r2SCAN gives N_O in trigonal SrRu2O6 [No. 162] (site fraction 1/18) a ΔE_sub of 2.9 eV.
r2SCAN predicts that Si substituting for Ge (next to 6 Os and 3 Sc) in ScOsGe [P-62m] (1 in 9) has a ΔE_sub of -1.3 eV.
optB86b-vdW gives Ba_K in cubic KYRuH6 [No. 216] (site fraction 1/8) (remark: doubtful: it includes the strain energy of another functional's geometry) a ΔE_sub of -0.2 eV.
vdW-DF3-opt2 predicts that Mg_Zr in tetragonal Zr2Si [No. 140] (site fraction 1/16) (remark: doubtful: it includes the strain energy of another functional's geometry) has a ΔE_sub of 1.7 eV.
PBEsol gives Sb_Te (site 2 of 2) in monoclinic Cd7S2Se3Te2 [No. 8] (site fraction 1/6) (remark: doubtful: it includes the strain energy of another functional's geometry) a ΔE_sub of 1.4 eV.
SG4 predicts that Sn substituting for In in Au5InGe [P4/mmm] (1 in 4) (remark: doubtful: it includes the strain energy of another functional's geometry) has a ΔE_sub of 0.2 eV.
PBEsol predicts that O_N (next to 2 Hf and 4 Ti) in orthorhombic HfTi7C2N2 [No. 25] (site fraction 1/6) has a ΔE_sub of -1.5 eV.
r2SCAN+D3(BJ) predicts that C_N in hexagonal Sc4SnBiN2 [No. 187] (site fraction 1/8) has a ΔE_sub of 2.1 eV.
optB88-vdW gives Zr_Hf (6-fold site) in orthorhombic Hf5IrGa2 [No. 69] (site fraction 1/20) (remark: doubtful: it includes the strain energy of another functional's geometry) a ΔE_sub of -0.1 eV.
LAK predicts that Pb_Sr in tetragonal Sr2SnO4 [No. 138] (site fraction 1/8) (remark: doubtful: it includes the strain energy of another functional's geometry) has a ΔE_sub of 3.9 eV.
SCAN+rVV10 predicts that Ge_Al (site 1 of 3) in monoclinic In3Ga2Al3As8 [No. 8] (site fraction 1/9) (remark: doubtful: it includes the strain energy of another functional's geometry) has a ΔE_sub of 1.8 eV.
PET-OMat-S (machine-learned potential) gives S substituting for Sb (7-fold site) in Ba5Sb4 [P21/c] (1 in 16) a ΔE_sub of -1.6 eV.
r2SCAN predicts that Ge substituting for Ta in Ba2BiTaO6 [C2/m] (1 in 4) has a ΔE_sub of 6.5 eV.
LDA gives Au_Ag (4-fold site) in orthorhombic Sr2Ag3ZnAl4 [No. 21] (site fraction 1/9) (remark: doubtful: it includes the strain energy of another functional's geometry) a ΔE_sub of -0.9 eV.
HSE06 gives In substituting for Bi in Sr4GaBi [C2/c] (1 in 4) a ΔE_sub of 1.4 eV.
PBEsol gives Cu_Co in cubic CoPt3 [No. 221] (site fraction 1/8) a ΔE_sub of -0.4 eV.